First-principles data

Crystal, Symmetry, Theory, Result
CeNiAl₄, No. 63, r2SCAN meta-GGA, field gradient Vzz (Ni) 1.31 ×10²¹ V/m²; field gradient's asymmetry (Ni) 0.87; quadrupole coupling size (Ni) 5.12 MHz; highest NQR line (Ni) 2.86 MHz
Na2Zn3SnAs4, Cm, r2SCAN meta-GGA, field gradient Vzz (Sn) -4.20 ×10²¹ V/m²; field gradient's asymmetry (Sn) 0.04